Calculations on GdLiK₂Cl₆ (Fm3̄m, #225) with r2SCAN+rVV10 yield a Li–Cl nearest-neighbor distance of 2.49 Å, a Gd–Cl nearest-neighbor distance of 2.63 Å and a K–Cl nearest-neighbor distance of 3.62 Å. Calculations on Au₆Pd (P4/mmm, #123) with r2SCAN yield a closest Au–Au contact distance of 2.80 Å and a Pd–Au nearest-neighbor distance of 2.82 Å. Calculations on Al₃Pd₄Y (R3̄m, #166) with r2SCAN yield a Pd–Al nearest-neighbor distance of 2.46 Å and an Y–Pd nearest-neighbor distance of 3.02 Å. Calculations on La6As3P2S (C2/m) with r2SCAN+rVV10 yield a La–P nearest-neighbor distance of 2.99 Å, a La–As nearest-neighbor distance of 3.04 Å and a La–S nearest-neighbor distance of 3.04 Å. Calculations on Ti₂Sc₂Ge₂C (I4/mmm, #139) with r2SCAN yield a Ti–C nearest-neighbor distance of 2.05 Å, a Sc–C nearest-neighbor distance of 2.32 Å and a Ti–Ge nearest-neighbor distance of 2.80 Å. Calculations on ScMgAg2 (Fm-3m) with r2SCAN yield a Mg–Ag nearest-neighbor distance of 2.91 Å and a Sc–Ag nearest-neighbor distance of 2.91 Å. Calculations on GaPd₂As (P2₁/c, #14) with r2SCAN yield a Pd–As nearest-neighbor distance of 2.49 Å and a Pd–Ga nearest-neighbor distance of 2.51 Å. With r2SCAN+rVV10, we obtain for C11H16Cl2HgN4 (P-1) a H–C nearest-neighbor distance of 1.08 Å, a N–C nearest-neighbor distance of 1.33 Å, a N–Hg nearest-neighbor distance of 2.34 Å and a Hg–Cl nearest-neighbor distance of 2.42 Å.